AMSET (r2SCAN's bands fitted to HSE06's, with spin-orbit coupling) run on GaSi6SCl (P3m1, trigonal), temperature: 300, bands: hse06, carriers: electrons, doping: 19 finished: share of polar phonons in the pure crystal's scattering of electrons at 300 K = 66 %, rate at which polar phonons scatter electrons in the pure crystal at 300 K = 14.3 per ps, Seebeck coefficient with 10¹⁹ electrons per cm³ at 300 K by AMSET = -420 μV/K